formula & space group & system & method & remark & ³⁵Cl isotropic hyperfine coupling constant [MHz] & anisotropic HFCC b for ³⁵Cl (A∥ = a_iso + 2b) [MHz] \\
\hline
m-zirconium oxide & - & Cl–Hf complex (Cl_O–Hf_Zr), charge 0, spin 1/2, on the O site with 3 Zr at a mean 2.09 Å, about C1 symmetry, nucleus: Cl with 1 Hf at 2.42 Å, 2 Zr at 2.44 to 2.59 Å and 3 O at 2.65 to 2.70 Å, part of the defect, 2.44 Å from the atom with the most spin & DD-PBE0 on HSE06 geometries & the isotropic part lacks core polarization & -2.66 & 0.40 \\
4H-SiC & P63mc & B on Si's site next to Cl on C's site, 4H polytype, charge -1, spin 1/2, on the hexagonal site of C and the quasi-cubic site of Si, about C1 symmetry, nucleus: Cl with 2 Si at 2.14 to 2.44 Å and 1 B at 2.31 Å, part of the defect, 2.44 Å from the atom with the most spin & r2SCAN on HSE06 geometries & the isotropic part lacks core polarization; in a test radical the isotropic part was over 25% off the all-electron value & 40.7 & 2.72 \\